Simulation summary

Formula & Symmetry & Case & Functional & Result \\
\hline
zinc-blende beryllium sulfide & - & - & PBEsol & volume 14 Å³/atom \\
LiNa$_5$S$_6$ & Amm2, No. 38 & -0.75% biaxial strain in the (001) plane & PBE & hole mass (harmonic mean over directions) 0.988 m_e; energy relative to the unstrained cell 0.411 meV/atom; mean in-plane stress, positive in tension -0.405 GPa \\
ReSeTe & P3m1, No. 156 & on the lattice of WSeTe & LDA & magnetic moment 0.0 μB/atom \\
MnNb$_4$C$_2$S$_4$ & P2/m, No. 10 & +3% uniaxial strain along [100] & PBEsol & magnetic moment 0.2 μB/atom \\
Cu$_4$SbAs & P4mm, No. 99 & - & PET-MAD-S 1.6 (machine-learned potential) & elastic constant C44 9.90 GPa \\
AgZr$_2$C & P6$_3$/mmc, No. 194 & +1% biaxial strain in the (0001) plane & LDA & density of states within about 0.2 eV of the Fermi level 0.873 states/eV per atom \\
CoTe (cobalt(II) telluride) & P6$_3$/mmc, No. 194 & - & RPBE & density of states within about 0.2 eV of the Fermi level 0.922 states/eV per atom; mean Fermi velocity 3.341 10⁵ m/s \\
GaAlN2 & Pm & +0.75% biaxial strain in the (100) plane & PET-OMat-S+D3(BJ) (machine-learned potential) & volume 9 Å³/atom \\
In$_2$S$_3$ (indium sulfide) & - & sheet & SCAN & ionization potential 7.2 eV \\
TiOF (titanium(III) oxyfluoride) & R$\bar{3}$m, No. 166 & +0.5% biaxial strain in the (0001) plane & PBEsol & density of states within about 0.2 eV of the Fermi level 0.724 states/eV per atom; spin polarisation near the Fermi level 94.46 %; largest spin moment on one atom 0.904 μB; energy relative to the unstrained cell 0.308 meV/atom; mean in-plane stress, positive in tension 1.166 GPa \\
GeScBiTe$_4$ & I$\bar{4}$m2, No. 119 & +3% uniaxial strain along [001] & r2SCAN & energy relative to the unstrained cell 8.452 meV/atom; uniaxial stress, positive in tension 2.653 GPa \\
MgSnO2 & Imma & - & r2SCAN+D3(BJ) & longest distance from Mg to its first shell of neighbours 1.989 Å \\